Calculations on O on C's site in 3C-SiC (F-43m) (3C polytype, charge +1, spin 1/2, about Td symmetry, nucleus: C with 4 Si at 1.88 to 1.89 Å, 3.59 Å from the atom with the most spin, mean of 6 alike) with HSE06 hybrid DFT (remark: the cell is far too small for this state) yield a principal ¹³C hyperfine value (smallest in size) of 17.4 MHz, a principal ¹³C hyperfine value (middle in size) of 17.5 MHz, a principal ¹³C hyperfine value (largest in size) of 17.5 MHz and a core-polarization part of the isotropic ¹³C hyperfine coupling of 0.57 MHz.